We ran ωB97X-D3(BJ) on gaseous TaCl3(OiPr)2⁻ (doublet, anion of: trichlorodiisopropoxotantalum) and found that its zero-point energy is 5.451 eV.

When gaseous Ru(NH2)(hfac)(CO)2 (name: amidodicarbonyl(hexafluoroacetylacetonato)ruthenium) is calculated with ωB97X-D3(BJ), the zero-point energy is 3.073 eV.

We ran ωB97X-D3(BJ) on gaseous AsH(NEt2)2⁺ (doublet, cation of: bis(diethylamino)arsine) and found that its zero-point energy is 7.862 eV.

We ran ωB97X-D3(BJ) on gaseous Ga(OH)(Me-amd)2 (name: bis(N,N'-dimethylacetamidinato)(hydroxo)gallium) and found that its zero-point energy is 7.547 eV.

When gaseous CrO2(OH)(OiPr) (name: hydroxo(isopropoxo)dioxochromium) is calculated with ωB97X-D3(BJ), the zero-point energy is 3.283 eV.

When gaseous IrCp(vtms)⁺ (doublet, cation of: (cyclopentadienyl)(vinyltrimethylsilane)iridium) is calculated with ωB97X-D3(BJ), the zero-point energy is 6.593 eV.

We ran ωB97X-D3(BJ) on gaseous TiCl3(dmae)⁻ (doublet, anion of: trichloro(2-dimethylaminoethoxo)titanium) and found that its zero-point energy is 4.081 eV.

When gaseous La(OH)(OEt)2⁺ (doublet, cation of: diethoxo(hydroxo)lanthanum) is calculated with ωB97X-D3(BJ), the zero-point energy is 4.070 eV.

When gaseous LaEt3⁺ (doublet, cation of: triethyllanthanum) is calculated with ωB97X-D3(BJ), the zero-point energy is 5.098 eV.

We ran ωB97X-D3(BJ) on gaseous Sc(iPr)Cl2⁺ (doublet, rearranged, cation of: dichloro(isopropyl)scandium) and found that its zero-point energy is 2.531 eV.

We ran ωB97X-D3(BJ) on gaseous Y(NHMe)3⁻ (doublet, anion of: tris(methylamido)yttrium) and found that its zero-point energy is 4.264 eV.

When gaseous Se(OH)(OtBu)⁻ (doublet, anion of: (tert-butoxo)(hydroxo)selenium) is calculated with ωB97X-D3(BJ), the zero-point energy is 3.739 eV.

When gaseous Mo(PMe3)⁻ (sextet, in loosely held pieces, anion of: (trimethylphosphine)molybdenum) is calculated with ωB97X-D3(BJ), the zero-point energy is 3.095 eV.

When gaseous Cu(acac)(PMe3)⁺ (doublet, cation of: (acetylacetonato)(trimethylphosphine)copper) is calculated with ωB97X-D3(BJ), the zero-point energy is 6.255 eV.

We ran ωB97X-D3(BJ) on gaseous MoCl(NCMe)2⁻ (singlet, anion of: bis(acetonitrile)chloromolybdenum) and found that its zero-point energy is 2.588 eV.

We ran ωB97X-D3(BJ) on gaseous IrCp(vtms)(CO)⁺ (doublet, cation of: carbonyl(cyclopentadienyl)(vinyltrimethylsilane)iridium) and found that its zero-point energy is 6.848 eV.

When gaseous ScEt2(OH)⁻ (doublet, rearranged, anion of: diethyl(hydroxo)scandium) is calculated with ωB97X-D3(BJ), the zero-point energy is 3.715 eV.

We ran ωB97X-D3(BJ) on gaseous InCl3(CO)⁻ (doublet, in loosely held pieces, anion of: carbonyltrichloroindium) and found that its zero-point energy is 0.227 eV, its lowest harmonic wavenumber is 16 cm-1 and its highest harmonic wavenumber is 2220 cm-1.